When LuPdAs in P-62m is calculated with PBEsol, at 300 K with vibrations, the finite-temperature volume V at 300 K (DFT-PBEsol, vibrations included) is 18.07 Å³ per atom.